Computed values

Formula; Space group; Case; Functional; Remark; Mean outward shift of the defect site's first shell of neighbours [Å]; Largest shift of a host atom [Å]
Y3WO7; C2221; neutral missing tungsten atom (V_W), 44-atom cell; r2SCAN; -; 0.277; 0.636
MoSn5; I4/mcm; neutral molybdenum-on-tin antisite (Mo_Sn) (9-fold site), 24-atom cell; r2SCAN; -; -0.139; 0.319
Mg2CdZn3O6; Pm; neutral Mg vacancy (site 1 of 2), 24-atom cell; r2SCAN; -; 0.273; 0.291
Zr5TaZn4; P4/mmm; neutral tantalum-on-zinc antisite (Ta_Zn) (next to 6 Zn and 8 Zr), 40-atom cell; r2SCAN; -; 0.001; 0.045
UMnO4; Imma; neutral missing uranium atom (V_U), 24-atom cell; PBEsol; doubtful: the result may have an error that comes from the set-up or the analysis; 0.168; 0.311
HfCuZn; P-6m2; neutral Cu-on-Hf antisite, 36-atom cell; r2SCAN; -; -0.043; 0.131
Na2CdSnO4; P2/m; neutral sodium-on-tin antisite (Na_Sn), 32-atom cell; r2SCAN; -; 0.261; 0.341
Ba8La; I4/mmm; neutral Ba vacancy (next to 10 Ba and 2 La), 27-atom cell; r2SCAN; -; -0.086; 0.708